DFT results

compound; system; functional; remark; result
Cl-decorated O vacancy near the interface of amorphous HfO₂ on amorphous InGaZnO₄; 0.0 Å into the amorphous HfO2 from interface 1; DFT-r2SCAN; "one site in one model; includes a wider rearrangement of the stack; not checked against measurements"; Eb(Cl) at constant q = +1 (vs. free Cl atom, Eb > 0 means bound) 6.03 eV
Si_2Ge≡Ge• dangling bond with added Cl, near the SiO₂/relaxed Si₀.₇₅Ge₀.₂₅(001) interface; 0.9 Å into the Si0.75Ge0.25 from interface 1; DFT-r2SCAN; "one site in one model; the site was built around H, so may be tight; a lower structure may be missing; not checked against measurements"; "Eb(Cl) at constant q = 0 (vs. free Cl atom, Eb > 0 means bound) 3.44 eV; Eb vs. free Cl atom (EF = EV of Si₀.₇₅Ge₀.₂₅, positive when bound) 3.44 eV; binding energy with respect to free atomic chlorine for a mid-gap Fermi level in Si₀.₇₅Ge₀.₂₅ (positive means favourable) 3.36 eV; binding energy with respect to free atomic chlorine for a Fermi level at the Si₀.₇₅Ge₀.₂₅ conduction-band edge (positive means favourable) 3.03 eV"
an N vacancy with added Cl near the interface of Al2SiO5 on GaN(0001); 1.5 Å into the GaN from interface 1, the Ga face, (0001), of GaN against Al2SiO5; DFT-r2SCAN; "one site in one model; the defect moves or rebonds away from this site; not checked against measurements"; binding energy with respect to free atomic chlorine for a Fermi level at the GaN conduction-band edge (positive means favourable) 1.29 eV
gallium dangling bond back-bonded to three N atoms with an Cl atom added, near the interface of SiO₂ on the polar faces of GaN; 0.6 Å into the GaN from interface 1, the Ga face, (0001), of GaN against SiO2; DFT-r2SCAN; "one site in one model; the site was built around H, so may be tight; a lower structure may be missing; the passivant also bonds to other atoms; not checked against measurements"; Eb(Cl) at constant q = +1 (vs. free Cl atom, Eb > 0 means bound) 1.17 eV
an O vacancy with added Cl near the interface of amorphous La2O3 on amorphous SiO2; 0.5 Å into the amorphous La2O3 from interface 1; DFT-r2SCAN; "one site in one model; a nearby site is lower; a lower state of another sort isn't counted; a lower structure may be missing; not checked against measurements"; energy released on binding a free Cl atom, with the Fermi level at the valence-band maximum of amorphous La₂O₃ 3.65 eV
Cl-decorated O vacancy near the interface of amorphous HfO₂ on amorphous SiO₂; 5.5 Å into the amorphous HfO2 from interface 1; HISS; "one site in one model; a lower structure may be missing; not checked against measurements"; "Eb(Cl) at constant q = +2 (vs. free Cl atom, Eb > 0 means bound) 0.79 eV; energy gain on capture of a free Cl atom (positive if bound), Fermi level at the centre of the a-HfO₂ gap 3.07 eV"
Ge DB (back bonds: 2 Ge, 1 O) + Cl near the GeO₂/Ge(001) interface; 0.8 Å into the Ge from interface 1; DFT-r2SCAN; "one site in one model; the site was built around H, so may be tight; a lower structure may be missing; not checked against measurements"; "Eb(Cl) at constant q = 0 (vs. free Cl atom, Eb > 0 means bound) 2.84 eV; BE relative to gas-phase atomic Cl (EF − EV = 0 in Ge, positive = favorable binding) 2.84 eV; chlorine binding energy referenced to the free atom for a Fermi level in the middle of the germanium band gap (positive when bound) 2.75 eV; binding energy relative to an isolated Cl atom with the Fermi level at the Ge conduction band minimum (positive = bound) 2.62 eV"
interfacial In dangling bond backed by two P and one O, with Cl added, in Al₂O₃ on In-terminated InP(001); 0.4 Å into the InP from interface 1, the upper cation-terminated (001) face of InP against Al2O3; DFT-HSE06; "one site in one model; includes a wider rearrangement of the stack; the site was built around H, so may be tight; a lower structure may be missing; the passivant also bonds to other atoms; not checked against measurements"; "Eb vs. free Cl atom (EF = EV of InP, positive when bound) 2.59 eV; binding energy with respect to free atomic chlorine for a mid-gap Fermi level in InP (positive means favourable) 3.25 eV"